Simulation summary

Compound; Symmetry; System; Functional; Remark; Result
4H-SiC; #186; Co interstitial (Co(i)), 4H polytype, charge +1, spin 1, about C3v symmetry, nucleus: Si with 4 C at 1.86 to 1.93 Å and 1 Co at 2.52 Å, 2.52 Å from the atom with the most spin, mean of 3 alike; HSE; -; "net spin on the atom (in its Voronoi cell) 0.002 electrons; net s spin on the atom (in its PAW sphere) 0.002 electrons; net p spin on the atom (in its PAW sphere) 0.003 electrons"
c-Si; -; pair made of a C interstitial and an O interstitial (C(i)–O(i)), charge +1, spin 1/2, about Cs symmetry, nucleus: Si with 1 C at 1.81 Å and 3 Si at 2.34 to 2.39 Å, 1.81 Å from the atom with the most spin; r²SCAN on HSE06 geometries; sensitive to the k-mesh; net spin on the atom (in its Voronoi cell) 0.014 electrons
baddeleyite-type HfO2; -; W interstitial (W(i)), charge +3, spin 1/2, about C1 symmetry, nucleus: W with 7 O at 2.03 to 2.28 Å and 1 Hf at 2.52 Å, part of the defect and with the most spin; DD-PBE0 on HSE06 geometries; -; net spin on the atom (in its Voronoi cell) 0.615 electrons
β-Si3N4; -; C interstitial (C(i)), charge +1, spin 1/2, about C1 symmetry, nucleus: Si with 4 N at 1.70 to 1.74 Å, 2.42 Å from the atom with the most spin; PBEsol on HSE06 geometries; -; net spin on the atom (in its Voronoi cell) 0.026 electrons
α-quartz SiO2; -; pair made of C incorporated on the Si sublattice and F incorporated on the O sublattice (C(Si)–F(O)), charge 0, spin 1/2, about C1 symmetry, nucleus: Si with 4 O at 1.61 to 1.64 Å, 2.66 Å from the atom with the most spin; HSE; -; "net spin on the atom (in its Voronoi cell) 0.004 electrons; net s spin on the atom (in its PAW sphere) 0.001 electrons; net p spin on the atom (in its PAW sphere) 0.002 electrons; net d spin on the atom (in its PAW sphere) 0.002 electrons"